formula  system  method  remark  segregation energy from a substitutional site in bulk Mo (negative if bound) [eV]
Cr at the bcc Mo Σ13 (431)[$\bar{1}$11] symmetric tilt boundary  Mo substitutional site, 3.5 Å off the boundary plane, 1 solute/1.01 nm²  r2SCAN  this method missed its lab check  0.07